Computed values

compound; symmetry; theory; result
ScBi2Se4; R-3m; LDA; mean density of states in a window of roughly ±0.2 eV centred on E_F 0.463 states/eV per atom
ReNiSn; P-43m; PBEsol; "reflectance R at λ = 589 nm 55.82 %; real part of the complex refractive index at 589 nm 3.965; 589 nm extinction coefficient 3.353; real part of the complex refractive index at 193 nm 1.199; 193 nm extinction coefficient 2.491"